r2SCAN+rVV10 run on slab model of the orthorhombic Pca21 HfO2 (001) surface (free-standing, 6 cation layers), bulk polarization along c, both surfaces with 2 HF adsorbed apiece per 26 Å² cell, surface polarity assigned as cleaved (remark: not checked against measurements; the film left that phase as it relaxed, and what it became depends on the search; sensitive to the arrangement of H) finished: vacuum level at the polarization's positive face minus that at its negative face = 0.35 eV
r2SCAN+rVV10 run on a free-standing (100) film of 6 cation layers cut from polar orthorhombic (Pca21) Hf0.5Zr0.5O2, polar axis c, Hf and Zr in alternate planes, with 1 × (O replaced by NH) on each face per 26 Å² cell (remark: not checked against measurements; sensitive to the arrangement of H) finished: vacuum level at the polarization's positive face minus that at its negative face = -0.21 eV, change in ionisation energy from the bare film (from the bulk band edge, mean of both faces) = -1.05 eV
r2SCAN+rVV10 run on slab model of the orthorhombic Pca21 ZrO2 (101) surface (free-standing, 8 cation layers), Ps along c, 1 × (OH⁻ on the + face, H⁺ on the − face) adsorbed per cell of area 37 Å² (remark: not checked against measurements; sensitive to the arrangement of H) finished: vacuum level at the polarization's positive face minus that at its negative face = 0.05 eV, change in ionisation energy from the bare film (from the bulk band edge, mean of both faces) = -0.58 eV